First-principles data

Task: estimate the LDA result for GaN (wurtzite), Ca content 16.7% and Si content 16.7% of cation sites ((0001) film, -2% biaxial strain, Ga₃₂Ca₈Si₈N₄₈ SQS cell, homogeneous polarization switching via the h-BN-like structure) (remark: not checked against measurements).
Answer: switching barrier 535.4 meV per formula unit, energy of the reversed state relative to the start, with the dopants left in place -5.8 meV per formula unit and spontaneous polarization (half the charge switched along c) 138.5 μC/cm²

Task: estimate the r²SCAN result for GaN (wurtzite), Mg content 37.5% and W content 12.5% of cation sites (zero stress, single Ga₂₄Mg₁₈W₆N₄₈ SQS, lowest-energy unconstrained switching path found, 48 f.u. reversed) (remark: not checked against measurements).
Answer: switching barrier 59.4 meV per formula unit

Task: estimate the r²SCAN result for polar orthorhombic (Pca21) ZrO2 with Ce on 12.5% of the cation sites ((111) film at -2% biaxial strain, one quasi-random Zr28Ce4O64 cell, lowest unconstrained path found for polarization reversal in 32 formula units) (remark: not checked against measurements).
Answer: switching barrier 8.8 meV per formula unit

Task: estimate the LDA result for AlN (wurtzite), Sr content 12.5% and Hf content 12.5% of cation sites (zero stress, single Al₃₆Sr₆Hf₆N₄₈ SQS, lowest-energy unconstrained switching path found, 48 f.u. reversed) (remark: not checked against measurements).
Answer: switching barrier 51.2 meV per formula unit

Task: estimate the r2SCAN+rVV10 result for polar orthorhombic (Pca21) ZrO₂ with Sn on 6.25% of the cation sites (film orientation (111), biaxial strain 0%, one Zr₃₀Sn₂O₆₄ SQS, switching path: uniform, via tetragonal) (remark: not checked against measurements).
Answer: switching barrier 39.4 meV per formula unit, energy of the reversed state relative to the start, with the dopants left in place 1.0 meV per formula unit, spontaneous polarization (half the charge switched along c) 51.7 μC/cm² and spontaneous polarization (normal to the film) 30.2 μC/cm²

Q: What does HSE06 on r2SCAN+rVV10 geometries give for wurtzite AlN with Ga on 12.5% of the cation sites and Lu on 12.5% of the cation sites (stress-free, one quasi-random Al36Ga6Lu6N48 cell, lowest unconstrained path found for polarization reversal in 48 formula units) (remark: not checked against measurements)?
A: The switching barrier is 73.6 meV per formula unit.

Q: What does r2SCAN+rVV10 give for vacancy-compensated Sr-doped Pca2₁ Hf₀.₅Zr₀.₅O₂, Sr on 3.12% of cation sites and vacancies on 1.56% of O sites (film orientation (111), biaxial strain 0%, one Zr₁₆Hf₁₅SrO₆₃ SQS, switching path: uniform, via tetragonal) (remark: not checked against measurements)?
A: The switching barrier is 57.8 meV per formula unit, the energy of the reversed state relative to the start, with the dopants left in place is 30.5 meV per formula unit, the spontaneous polarization (half the charge switched along c) is 48.7 μC/cm² and the spontaneous polarization (normal to the film) is 28.4 μC/cm².

Q: What does GGA-PBEsol give for GaN (wurtzite), Zn content 8.33% and Zr content 8.33% of cation sites ((0001) film, +2% biaxial strain, Ga₄₀Zn₄Zr₄N₄₈ SQS cell, homogeneous polarization switching via the h-BN-like structure) (remark: not checked against measurements)?
A: The switching barrier is 337.9 meV per formula unit, the energy of the reversed state relative to the start, with the dopants left in place is -2.1 meV per formula unit and the spontaneous polarization (half the charge switched along c) is 118.1 μC/cm².